Simulation summary

Within r2SCAN+U, with PBEsol+U's ε∞, InMn2Se8W3 in Cm (remark: relaxed again into space group C2/m, with a volume 10% larger than its try's) is found to have a static dielectric constant of 10.8.